{"formula": "gold(I) chloride", "sg": "I41/amd, tetragonal", "xc": "r²SCAN+rVV10", "mean atomic volume [Å3/atom]": 24.3}
{"formula": "calcium magnesium nitride", "sg": "P-3m1, trigonal", "xc": "DD-RSH-CAM", "calculated excess of the smallest direct bandgap over the fundamental bandgap at the DD-RSH-CAM level [eV]": 0.00}
{"formula": "AgErTe2", "sg": "P-421m, tetragonal", "xc": "r²SCAN+rVV10", "remark": "4f levels left out", "calculated energy band gap [eV]": 1.03}
{"formula": "Ba2Hg2As", "sg": "R-3m, rhombohedral", "xc": "r²SCAN", "density [g/cm3]": 7.25, "E_hull (compound itself excluded from the hull) [meV per atom]": -18, "cohesive energy Ec [eV per atom]": 2.49, "DOS at the Fermi level [per eV per atom]": 0.46}
{"formula": "IST", "sg": "P-3m1, trigonal", "xc": "r²SCAN", "density [g/cm3]": 6.80, "E_hull (compound itself excluded from the hull) [meV per atom]": 98, "cohesive energy Ec [eV per atom]": 2.69, "DOS at the Fermi level [per eV per atom]": 0.25}
{"formula": "NaCu3S", "sg": "P4/nmm, tetragonal", "xc": "r²SCAN+rVV10", "ΔEf [eV per atom]": -0.40}
{"formula": "MgPd6BBi", "sg": "P4/nmm, tetragonal", "xc": "PBEsol, at 300 K with vibrations", "finite-temperature volume V at 300 K (DFT-PBEsol, vibrations included) [Å3/atom]": 15.36}
{"formula": "Zr(SCN)2S", "sg": "P-1, triclinic", "xc": "r²SCAN", "total magnetic moment per atom [Bohr magnetons per atom]": 0.00}
{"formula": "zabuyelite (lithium carbonate)", "xc": "DD-r²SCANH", "bandgap difference (lowest direct − fundamental, DD-r2SCANH) [eV]": 0.11}
{"formula": "BaBiO2I", "sg": "Cmcm, orthorhombic", "xc": "r²SCAN+rVV10", "density [g/cm3]": 6.76, "E_hull (compound itself excluded from the hull) [meV per atom]": -82, "cohesive energy Ec [eV per atom]": 4.45}
{"formula": "CsCuTiSe3", "sg": "Cmc21", "case": "start: r²SCAN", "xc": "GW (G0W0 from r²SCAN)", "calculated energy band gap [eV]": 0.98}
{"formula": "CsCu2Cl3", "sg": "Cmcm, orthorhombic", "xc": "r²SCAN+rVV10", "density [g/cm3]": 4.14, "E_hull (compound itself excluded from the hull) [meV per atom]": 31, "cohesive energy Ec [eV per atom]": 3.37}
{"formula": "SrLuTcH6", "sg": "P63mc, hexagonal", "xc": "r²SCAN", "mean atomic volume [Å3/atom]": 10.3}
{"formula": "delafossite copper scandium oxide", "sg": "R-3m, rhombohedral", "case": "temperature: 300", "xc": "Boltzmann equation in PET-MAD, on a structure that the potential relaxed and DFT didn't", "average lattice thermal conductivity at 300 K from the Boltzmann transport equation with a machine-learned potential [W m⁻¹ K⁻¹]": 24.45, "κph at 300 K along the most thermally conductive direction, from the BTE using a machine learning potential (MLP) [W m⁻¹ K⁻¹]": 35.75, "lattice thermal conductivity along the least conductive direction at 300 K (BTE, machine-learned potential) [W m⁻¹ K⁻¹]": 18.8, "ratio of κL along the most conductive direction to that along the least conductive at 300 K (Boltzmann transport, ML interatomic potential)": 1.90, "direction-averaged LTC in the isotopically pure limit at 300 K (MLP-based phonon BTE) [W m⁻¹ K⁻¹]": 24.97, "mean ratio of phonon linewidth to phonon frequency at 300 K from the Boltzmann equation with MLIP force constants [%]": 1.4}
{"formula": "osmium ditelluride", "sg": "Pnnm, orthorhombic", "xc": "r²SCAN", "max/min LTC anisotropy at 300 K (DFT-r2SCAN + BTE)": 1.59, "lowest directional κL at 300 K (r2SCAN, phonon BTE) [W m⁻¹ K⁻¹]": 24.47, "r2SCAN BTE mode-averaged phonon linewidth normalized by frequency at 300 K [%]": 0.2, "maximum directional lattice thermal conductivity at 300 K from the Boltzmann transport equation with r2SCAN [W m⁻¹ K⁻¹]": 38.89, "κ-weighted median phonon MFP (r2SCAN, BTE, 300 K) [nm]": 85.3, "κL (avg., isotopically pure, 300 K, r2SCAN-BTE) [W m⁻¹ K⁻¹]": 33.67}
{"formula": "Ho2ThMgAs4", "sg": "P4/mmm", "xc": "PBEsol", "fully quasi-harmonic average linear thermal expansivity at 300 K using the PBEsol functional [10⁻⁶/K]": 10.9, "PBEsol percentage of the other modes' thermal expansion cancelled at 300 K by phonons that stiffen on expansion [%]": 4}
{"formula": "Li3LaO3", "sg": "P63/mmc, hexagonal", "xc": "HSE06, of the electrons alone, at long wavelengths", "birefringence δ": 0.151, "refractive index": 1.784}
{"formula": "CsLi5S3", "sg": "Pnnm, orthorhombic", "xc": "r²SCAN", "density [g/cm3]": 2.40, "E_hull (compound itself excluded from the hull) [meV per atom]": 47, "cohesive energy Ec [eV per atom]": 3.36}
{"formula": "scheelite-type lithium scandium tetrafluoride", "xc": "HSE06", "calculated energy band gap [eV]": 8.84}
{"formula": "MgPtSn", "sg": "R-3m", "case": "wavelength: 633, thickness: 10", "xc": "r²SCAN, from the optical spectrum", "free-carrier plasma energy [eV]": 5.67}
{"formula": "LaAu2Si2", "sg": "I4/mmm", "xc": "r²SCAN", "ΔEf [eV per atom]": -0.69}
{"formula": "BaCrTe2", "sg": "Cmcm, orthorhombic", "xc": "r²SCAN+rVV10", "maximum eigenvalue of the hole effective-mass tensor [m0]": 0.94, "VB1–VB2 splitting at the VBM [eV]": 0.14, "minimum energy separation to the next conduction band for states near the CBM [eV]": 0.32, "minimum splitting between the top two valence bands near the VBM [eV]": 0.00}
{"formula": "SrPbS2", "sg": "P4/mmm, tetragonal", "xc": "r²SCAN+rVV10", "total magnetic moment per atom [Bohr magnetons per atom]": 0.00}
{"formula": "LaW3O9", "sg": "P-3m1", "xc": "r²SCAN, from the Fermi surface", "⟨ωp⟩ [eV]": 4.40}
{"formula": "beta-cadmium indium selenide", "sg": "I-4, tetragonal", "xc": "r²SCAN+rVV10", "mean atomic volume [Å3/atom]": 28.6}
{"formula": "CaTaN2", "sg": "R-3m", "xc": "PBEsol, quasi-harmonic to first order", "mean linear thermal expansivity at 300 K calculated with the PBEsol functional [10⁻⁶/K]": 8.7, "average linear thermal expansion coefficient from 300 to 1000 K calculated with PBEsol [10⁻⁶/K]": 10.1, "PBEsol Grüneisen parameter γ at 300 K": 1.94, "isochoric thermal pressure coefficient at 300 K calculated with the PBEsol functional [MPa/K]": 5.41}
{"formula": "YThP2", "sg": "I41/amd, tetragonal", "xc": "PBEsol", "calculated energy band gap [eV]": 0.00}
{"formula": "α-tellurium monoiodide", "xc": "r²SCAN+rVV10", "maximum eigenvalue of the hole effective-mass tensor [m0]": 25.54, "VB1–VB2 splitting at the VBM [eV]": 0.36, "minimum energy separation to the next conduction band for states near the CBM [eV]": 0.21, "minimum splitting between the top two valence bands near the VBM [eV]": 0.09}
{"formula": "ScHfBeAl3", "sg": "R-3m, rhombohedral", "xc": "anisotropic Eliashberg theory in PBEsol", "Tc obtained by solving the anisotropic Eliashberg equations [K]": 0.2}
{"formula": "ScHfAsS2", "sg": "Fddd, orthorhombic", "xc": "HSE06", "ΔEf [eV per atom]": -1.58}
{"formula": "LaZn5", "sg": "P6/mmm, hexagonal", "xc": "r²SCAN", "ρph(300 K) along the most conductive axis [μΩ cm]": 22.21, "ratio of the largest to the smallest principal resistivity": 1.75, "phonon-limited resistivity at 77 K from the Ziman formula (r2SCAN) [μΩ cm]": 6.13, "phonon-limited (1/ρ)(dρ/dT) at T = 300 K from r2SCAN [% per K]": 0.347, "electron transport lifetime τtr at 300 K (Drude model, r2SCAN) [fs]": 8.5, "r2SCAN plasma frequency [eV]": 4.32}
{"formula": "In(OH)F2", "sg": "Pnma, orthorhombic", "xc": "r²SCAN+rVV10", "total magnetic moment per atom [Bohr magnetons per atom]": 0.00}